Simulation summary

| Crystal | Space group | Functional | Result |
|---|---|---|---|
| IrAuB | Fddd, orthorhombic | DFT (r2SCAN) | mean net atomic charge of Ir from Bader analysis -0.30 e; mean net atomic charge of Au from Bader analysis 0.01 e; mean net atomic charge of B from Bader analysis 0.29 e |
| Ag3Cl8 | C2/m, monoclinic | r²SCAN+rVV10 | mean net atomic charge of Ag from Bader analysis 0.83 e; mean net atomic charge of Cl from Bader analysis -0.31 e |
| CaAgGa4 | Cmcm, orthorhombic | DFT (r2SCAN) | mean net atomic charge of Ca from Bader analysis 1.37 e; mean net atomic charge of Ag from Bader analysis -0.66 e; mean net atomic charge of Ga from Bader analysis -0.18 e |
| Ba4SrHf5O15 | R-3m | DFT (r2SCAN) | mean net atomic charge of Ba from Bader analysis 1.57 e; mean net atomic charge of Sr from Bader analysis 1.65 e; mean net atomic charge of Hf from Bader analysis 2.68 e; mean net atomic charge of O from Bader analysis -1.42 e |
| K3Na3CaI8 | R-3m, rhombohedral | r²SCAN+rVV10 | mean net atomic charge of K from Bader analysis 0.82 e; mean net atomic charge of Na from Bader analysis 0.87 e; mean net atomic charge of Ca from Bader analysis 1.53 e; mean net atomic charge of I from Bader analysis -0.83 e |
| Ca2AgGe3 | Fddd, orthorhombic | DFT (r2SCAN) | mean net atomic charge of Ca from Bader analysis 1.42 e; mean net atomic charge of Ag from Bader analysis -0.60 e; mean net atomic charge of Ge from Bader analysis -0.75 e |
| La3Ag2Zn7 | R-3m, rhombohedral | DFT (r2SCAN) | mean net atomic charge of La from Bader analysis 1.24 e; mean net atomic charge of Ag from Bader analysis -0.55 e; mean net atomic charge of Zn from Bader analysis -0.37 e |
| FrEuO2 | P63/mmc | DFT (r2SCAN) | mean net atomic charge of Fr from Bader analysis 0.79 e; mean net atomic charge of Eu from Bader analysis 1.99 e; mean net atomic charge of O from Bader analysis -1.39 e |
| Cu3Te2 | P21/m | DFT (r2SCAN) | mean net atomic charge of Cu from Bader analysis 0.21 e; mean net atomic charge of Te from Bader analysis -0.31 e |
| NaZn4Sb3 | P6_3/mmc, hexagonal | DFT (r2SCAN) | mean net atomic charge of Na from Bader analysis 0.85 e; mean net atomic charge of Zn from Bader analysis 0.35 e; mean net atomic charge of Sb from Bader analysis -0.74 e |
| AgTa4S8 | Pm, monoclinic | r²SCAN+rVV10 | mean net atomic charge of Ag from Bader analysis 0.47 e; mean net atomic charge of Ta from Bader analysis 1.80 e; mean net atomic charge of S from Bader analysis -0.96 e |
| TiHSeCl | R3m, rhombohedral | r²SCAN+rVV10 | mean net atomic charge of Ti from Bader analysis 1.73 e; mean net atomic charge of H from Bader analysis -0.47 e; mean net atomic charge of Se from Bader analysis -0.64 e; mean net atomic charge of Cl from Bader analysis -0.62 e |
| BaMnCoAs2 | I-4m2, tetragonal | DFT (r2SCAN) | mean net atomic charge of Ba from Bader analysis 1.36 e; mean net atomic charge of Mn from Bader analysis 0.80 e; mean net atomic charge of Co from Bader analysis 0.30 e; mean net atomic charge of As from Bader analysis -1.22 e |
| RbLiUCl5 | C2/c, monoclinic | r²SCAN+U | mean net atomic charge of Rb from Bader analysis 0.89 e; mean net atomic charge of Li from Bader analysis 0.91 e; mean net atomic charge of U from Bader analysis 2.15 e; mean net atomic charge of Cl from Bader analysis -0.79 e |
| TcRh6Sn | P4/mmm, tetragonal | DFT (r2SCAN) | mean net atomic charge of Tc from Bader analysis 0.61 e; mean net atomic charge of Rh from Bader analysis -0.24 e; mean net atomic charge of Sn from Bader analysis 0.86 e |
| NiPt | Pmc21 | DFT (r2SCAN) | mean net atomic charge of Ni from Bader analysis 0.37 e; mean net atomic charge of Pt from Bader analysis -0.37 e |